## corundum (alumina), Pt substituting for Al, charge +2, spin 1/2, about C1 symmetry, nucleus: Pt with 6 O at 1.90 to 1.98 Å, part of the defect and with the most spin
DD-PBE0 on HSE06 geometries results
remark: transition-metal guests' couplings missed their lab check; the orbital term is left out, and may be large
¹⁹⁵Pt dipolar hyperfine constant A_dip (A∥ = A_iso + 2A_dip): -173 MHz